Calculated properties

MgNiCuIn in F-43m | r²SCAN | elastic modulus c11 134 GPa | elastic modulus c12 94.3 GPa | elastic modulus c44 80.0 GPa
SnB12H12 in C2/c | HSE06 | computed energy gap 4.3 eV
Cs2Pd3S4 in P63/mmc | r²SCAN+rVV10 | first-neighbor distance r(Pd–S) 2.35 Å | first-neighbor distance r(Cs–S) 3.54 Å
Y4SiSe2S in P2/m | r²SCAN | plasma energy ħω_p 4.01 eV | v_F,rms 6.69 ×10⁵ m/s | bulk resistivity × electron mean free path 21.4 ×10⁻¹⁶ Ω m² | minimum plasma frequency 3.57 eV | ω_p,max 4.44 eV | resistivity–mean free path product along the best axis 18.2 ×10⁻¹⁶ Ω m²